Calculated properties

zinc-blende GaAs, Ta_i defect, charge +1, spin 1, about C3v symmetry, nucleus: As with 4 Ga at 2.38 to 2.46 Å, 5.08 Å from the atom with the most spin, mean of 3 alike | r2SCAN on HSE06 geometries | arsenic-75 quadrupolar coupling constant CQ: 41.6 MHz | N↑ − N↓ in the atom's Voronoi cell: 0.008 electrons